Simulation summary

## hydroxylated α-Al2O3(0001) surface with 15.3 bridging OH groups per nm², C atom (in C8H24N4Ta; bonded to 3 H and N; one of 8 alike) of the adsorbed product of the step O-H* + Ta(NMe2)5 → O-Ta(NMe2)4* + HNMe2, surface coverage 0.73 nm⁻²
r2SCAN ΔSCF on r2SCAN+rVV10 geometries results
remark: its lab check passed, but had no case like this; the product may have lower forms
core-level C 1s binding energy (from the vacuum level of the adsorbate-free surface, calibrated to one measured line): 289.44 eV

## bare, unpassivated (-111) surface of the monoclinic polymorph of HfO2, C atom (bonded to O and 2 C, and to O of the surface) of intact adsorbed acetylacetone (enol), surface coverage 0.76 nm⁻²
PBEsol ΔSCF on r2SCAN+rVV10 geometries results
remark: its lab check passed, but had no case like this; at best metastable, as a reacted form is lower
core-level C 1s binding energy (from the vacuum level of the adsorbate-free surface, calibrated to one measured line): 293.44 eV

## dried a-SiO2 with strained, exposed Si atoms and 1.4 free OH groups per nm², C atom (in C6H16NSi; bonded to H, N and 2 C; one of 2 alike) of reacted SiH3(NiPr2) (split into C6H16NSi (on O) and H (on Si)), surface coverage 0.69 nm⁻²
HSE06 ΔSCF on r2SCAN+rVV10 geometries results
remark: its lab check passed, but had no case like this; one small patch, and a learned potential made the glass; the surface is metastable, as it has a lower form; other products may be lower
core-level C 1s binding energy (from the vacuum level of the adsorbate-free surface, calibrated to one measured line): 291.25 eV

## adsorbate-free Mo(110), C atom (bonded to 3 H and C) of intact adsorbed BuOH, surface coverage 0.89 nm⁻²
PBEsol ΔSCF on r2SCAN+rVV10 geometries results
remark: its lab check passed, but had no case like this; the hole is probably overscreened in this small cell
core-level C 1s binding energy (from the Fermi level, calibrated to one measured line): 284.77 eV

## clean (100)-oriented TiN surface, C atom (bonded to 2 H and C, and to Ti of the surface; one of 2 alike) of intact adsorbed C2H4, surface coverage 0.86 nm⁻²
RPBE ΔSCF on r2SCAN+rVV10 geometries results
remark: its lab check passed, but had no case like this
core-level C 1s binding energy (from the Fermi level, calibrated to one measured line): 284.59 eV

## clean (110)-oriented GaAs surface, C atom (in C2H5Zn; bonded to 3 H and C) of reacted ZnEt2 (split into C2H5Zn (on As) and C2H5 (on Ga)), surface coverage 0.74 nm⁻²
PBEsol ΔSCF on r2SCAN+rVV10 geometries results
remark: its lab check passed, but had no case like this; other products may be lower
core-level C 1s binding energy (from the vacuum level of the adsorbate-free surface, calibrated to one measured line): 289.31 eV

## Ru(0001) slab with an ordered (2×2) overlayer of O adatoms in threefold hcp positions (¼ monolayer), C atom (bonded to 2 H, C and S) of intact adsorbed HexSH, surface coverage 0.99 nm⁻²
RPBE ΔSCF on r2SCAN+rVV10 geometries results
remark: its lab check passed, but had no case like this
core-level C 1s binding energy (from the Fermi level, calibrated to one measured line): 284.87 eV

## H–Ge(100)(2×1) with one Ge–H bond per dimer atom, C atom (in C6H18HfN3; bonded to 3 H and N; one of 6 alike) of the adsorbed product of the step Ge-H* + Hf(NMe2)4 → Ge-Hf(NMe2)3* + HNMe2, surface coverage 0.78 nm⁻²
r2SCAN ΔSCF on r2SCAN+rVV10 geometries results
remark: its lab check passed, but had no case like this; the product may have lower forms
core-level C 1s binding energy (from the vacuum level of the adsorbate-free surface, calibrated to one measured line): 290.90 eV